We ran r2SCAN+rVV10 on Mn4Si7 (space group P-4c2) and found that its crystal density is 5.42 g/cc, its energy above the convex hull of competing phases is 18 meV per atom and its atomisation energy per atom is 4.60 eV atom⁻¹. Measurements on it find a density of 5.186 g/cm³ (tetragonal Mn4Si7 type).
We ran HSE06 hybrid DFT on KPrCdS3 (space group R3m) (remark: 4f levels left out) and found that its calculated smallest direct gap is 3.07 eV and its bandgap calculated with spin–orbit coupling (SOC) is 3.04 eV.
When LiSnBi<sub>3</sub> (space group P2<sub>1</sub>/m, No. 11) is calculated with r2SCAN+rVV10, the crystal density is 8.57 g/cc, the atomisation energy per atom is 2.66 eV atom⁻¹ and the electronic DOS g(E<sub>F</sub>) is 0.222 per eV per atom.
When the (110) surface of Cu6BeAl (space group Fm-3m) is calculated with r2SCAN meta-GGA, the E<sub>surf</sub> is 1.78 J/m².
We ran r2SCAN meta-GGA on Sc<sub>4</sub>BeB<sub>3</sub>O<sub>2</sub> (space group P-6m2, No. 187) and found that its V/N is 10.8 Å^3/atom.
When the (111) surface of Li<sub>2</sub>IrAs (space group F-43m, No. 216) is calculated with r2SCAN meta-GGA, the E<sub>surf</sub> is 0.49 J/m².
We ran DFT (PBEsol) on Ca2ReC2 (space group Pnma) and found that its V/N is 17.4 Å^3/atom.
We ran r2SCAN meta-GGA on Li8Mg4Hg3ZnP8 (space group P-4) and found that its energy above the convex hull of competing phases is 30 meV per atom.
We ran DFT (PBEsol) on B2 RhAl (space group Pm-3m) and found that its phonon-limited resistivity along the most conductive direction at 300 K, including spin-orbit coupling is 4.45 μΩ-cm, its maximum-to-minimum directional resistivity ratio including the spin-orbit interaction is 1.00, its ρ<sub>ph</sub>(77 K) from Ziman's formula (SOC included) is 0.52 μΩ-cm, its phonon-limited (1/ρ)(dρ/dT) at T = 300 K (with SOC) is 0.389 % per K, its Drude relaxation time at 300 K with spin-orbit coupling is 46.3 fs and its PBEsol+SOC intraband plasma frequency is 4.87 eV.
We ran r2SCAN+rVV10 on the (107) surface of Ca<sub>6</sub>BiS<sub>2</sub>ClF<sub>10</sub> (space group I4mm, No. 107) and found that its E<sub>surf</sub> is 0.67 J/m².
We ran r2SCAN meta-GGA on the (0001) surface of NiPtO<sub>3</sub> (space group R-3, No. 148) and found that its E<sub>vac</sub> − E<sub>VBM</sub> is 5.52 eV.
We ran r2SCAN meta-GGA on NaY<sub>2</sub>SeS<sub>2</sub> (space group P6<sub>3</sub>/mmc, No. 194) and found that its crystal density is 4.09 g/cc, its energy above the convex hull of competing phases is 76 meV per atom, its atomisation energy per atom is 5.02 eV atom⁻¹ and its electronic DOS g(E<sub>F</sub>) is 0.39 per eV per atom.
We ran HSE06 hybrid DFT on Pb<sub>3</sub>CrO<sub>6</sub> (space group P-1, No. 2) and found that its calculated smallest direct gap is 2.66 eV, its crystal density is 7.26 g/cc and its energy above the convex hull of competing phases is 9 meV per atom.
We ran r2SCAN meta-GGA on the (100) surface of Mg<sub>3</sub>GeN (space group Pm-3m, No. 221) and found that its E<sub>surf</sub> is 0.92 J/m².
We ran HSE06 hybrid DFT on SiB<sub>2</sub>O<sub>5</sub> (space group P2<sub>1</sub>2<sub>1</sub>2<sub>1</sub>, No. 19) and found that its calculated smallest direct gap is 8.36 eV.
We ran r2SCAN meta-GGA on ZnThF<sub>6</sub> (space group R-3m, No. 166) and found that its enthalpy of formation is -3.58 eV atom⁻¹.
We ran r2SCAN meta-GGA on TiNb<sub>2</sub>Sn (space group P4<sub>2</sub>/mmc, No. 131) and found that its highest magnetic moment on any atom is 0.72 Bohr magnetons, its saturation magnetization is 0.20 T, its absolute value of the spin polarization at E<sub>F</sub> is 12 % and its magnetic energy difference ΔE = E<sub>other</sub> − E<sub>FM</sub> (lowest-energy other order) is 8 meV per magnetic atom.
We ran derived from AMSET without the carriers' screening of phonons (r2SCAN's bands fitted to HSE06's, with spin-orbit coupling), and from the phonons' Boltzmann equation (r2SCAN) on ordered BeSnAs<sub>0.5</sub>P<sub>1.5</sub> (space group C2, No. 5) and found that its figure of merit zT at 300 K and optimal hole doping, with κ<sub>l</sub> from first principles is 0.02.
We ran r2SCAN meta-GGA on In<sub>3</sub>SnO<sub>6</sub> (space group R3, No. 146) and found that its ρ<sub>ph</sub>(300 K) along the best-conducting direction (r2SCAN) is 49.65 μΩ-cm, its maximum-to-minimum directional resistivity ratio from the r²SCAN functional is 1.21, its electrical resistivity due to phonon scattering at 77 K, calculated with Ziman's formula and the r2SCAN functional is 5.55 μΩ-cm, its r2SCAN phonon-limited TCR at 300 K is 0.408 % per K, its Drude relaxation time at 300 K (r2SCAN) is 7.9 fs and its r2SCAN plasma frequency is 3.44 eV.
We ran r2SCAN meta-GGA on ZnRu2O4 (space group Fd-3m) and found that its magnetization M is 0.29 Bohr magnetons per atom.
We ran r2SCAN+U on Co2VO4 (space group P41) (temperature: 300) (remark: without scattering by spins) and found that its lattice thermal conductivity along the most conductive direction at 300 K (BTE, r2SCAN+U) is 11.43 W/mK, its average lattice thermal conductivity of the isotopically pure crystal at 300 K (BTE, r2SCAN+U) is 10.98 W/mK, its lattice thermal conductivity along the a axis at 300 K from the Boltzmann transport equation with r2SCAN+U is 10.75 W/mK, its κ<sub>lat</sub>,b (300 K, BTE, r²SCAN+U) is 10.75 W/mK and its κ<sub>ph</sub> ∥ c (300 K, BTE, r2SCAN with Hubbard U) is 11.43 W/mK.
We ran r2SCAN meta-GGA on Zn2AsI (space group Pna21) and found that its bulk elastic modulus is 39 GPa.
We ran r2SCAN+DMFT at 600 K with a fixed double counting, paramagnetic, with an assumed rate for phonons on Cu2Sb-type manganese aluminum germanide (double counting: fixed, bands: r2scan, kelvin: 600) and found that its dc resistivity ρ at T = 600 K (DMFT) is 312 μΩ-cm and its Seebeck coefficient S of the paramagnetic phase at T = 600 K from DMFT is -11 μV K⁻¹.
We ran r2SCAN+rVV10 on TaGeSb (space group P4/nmm) and found that its elastic shear modulus is 93 GPa and its Young modulus is 229 GPa.